First-principles data

We ran r2SCAN on Pd substituting for Pt (site 1 of 2) in NbPt3 in I4/mmm (3.7% Pd) and found that its unit cell dimension a is 3.939 Å, its unit cell dimension c is 8.055 Å, its mean dopant–neighbour distance over the 12 closest atoms is 2.803 Å and its relative change in mean atomic volume is -0.102 %. We ran PBEsol on the (10-10) facet of hexagonal CrFe3Nb2 in P6_3/mmc, #194 (8.3 Å thick film) and found that its average nearest-neighbor distance is 2.443 Å, its distance between the top and bottom atomic planes of the slab is 6.910 Å and its shortest nearest-neighbor distance is 2.273 Å. We ran HSE06 on trigonal CoCu3In6 in P3m1, #156 (remark: doubtful: it includes the strain energy of another functional's geometry) and found that its E_form is 0.03 eV/atom. We ran PBEsol+DMFT on molybdenum replacing tantalum (Mo_Ta) in M-O4TaY in C2/c, #15 (dopant: Mo, 25%) and found that its highest long-lived on-site d-electron moment in the paramagnetic (PM) phase is 0.878 μB and its maximum instantaneous local moment of a d shell is 1.637 μB. We ran r2SCAN+SOC on the (110) facet of tetragonal ordered Nb2W2.5Mo0.5 in P4/mmm, #123 (9.0 Å thick film) (remark: doubtful: it includes the strain energy of another functional's geometry) and found that its surface energy γ is 2.98 J/m². We ran PBEsol+DMFT on the (110) facet of tetragonal CoFe4Zr5 in P4/mmm, #123 (4.4 Å thick film) and found that its highest long-lived on-site d-electron moment in the paramagnetic (PM) phase is 0.953 μB, its maximum instantaneous local moment of a d shell is 1.986 μB and its mass enhancement factor is 1.795. We ran LDA on titanium replacing indium (Ti_In) (4-fold site) in rhombohedral CaIn4MnS8 in R3m, #160 (substitution level 1/8) (remark: not the ground state) and found that its density of states within about 0.4 eV of the Fermi energy is 0.227 states/eV per atom, its spin polarisation near the Fermi level is 38.55 %, its net spin magnetic moment per cell is 10.78 μB and its max. atomic spin moment ms is 4.412 μB. We ran BEEF-vdW on a neutral vacant iridium site (Vac_Ir) (site 2 of 3) in orthorhombic CoIr2Mo in Amm2, #38 (cell size N_atoms = 32) (remark: doubtful) and found that its net spin magnetic moment per cell is 3.576 μB. We ran PET-MAD-S 1.6 (machine-learned potential) on an ultrathin sheet of monoclinic Hf2NbS8Zr in Pm, #6 (1-layer slab) (remark: doubtful: it includes the strain energy of another functional's geometry) and found that its E_form is -1.64 eV/atom. We ran LDA on rhombohedral La2O6ScY in R3, #146 and found that its hole effective mass mh* harmonically averaged over directions is 1.480 mₑ and its mixing energy relative to LaYO3 and LaScO3 in the R-3 structure is 6.282 meV atom⁻¹. We ran LDA on the (100) surface of GaAl2As3 in Pmn21 (8.0 Å film) (remark: doubtful: it includes the strain energy of another functional's geometry) and found that its surface energy γ is 0.87 J/m². When a neutral vacant selenium site (Vac_Se) (site 2 of 4) in monoclinic Pb6Se4SnTe3 in Cm, #8 (supercell size: 42 atoms, reference: pure elements) is calculated with MACE-MPA-0 (machine-learned potential), the E_form is 1.55 eV. We ran PET-OMat-S (machine-learned potential) on the (110) facet of L21 InPd2Ti (4.5 Å thick film) and found that its surface energy γ is 1.12 J/m². We ran r2SCAN on aluminum replacing zinc (Al_Zn) in orthorhombic Rh2Y2Zn in Immm, #71 (dopant: Al, 16.7%) and found that its density of states within about 0.4 eV of the Fermi energy is 0.489 states/eV per atom. We ran HSE06 on the (101) facet of tetragonal TaW6 in I4/mmm, #139 (9.4 Å thick film) and found that its calculated electronic band gap is 0.00 eV. We ran mTASK on bromine replacing chlorine (Br_Cl) in cubic Cl6Fr2NaTl in Fm-3m, #225 (dopant: Br, 16.7%) (remark: doubtful) and found that its calculated maximum bandgap in the neighbourhood of the Fermi energy is 5.584 eV.